Simulation summary

Formula	Symmetry	System	Method	Result
K3Mg6NaO12Sn2	C2/m	-	r²SCAN+rVV10	volume 11.5 Å³/atom
C2HfNb	R-3m	-	r²SCAN	density 10.38 g/cm³; energy above competing phases -5 meV/atom; cohesive energy 7.90 eV/atom; states at Fermi level 0.31 per eV per atom
Ta2Pt2C	P-3m1	-	r²SCAN	bulk modulus 241 GPa
Fe16Hf3Sc4Zr	Cmm2	(112) facet	r²SCAN	surface energy 2.43 J/m2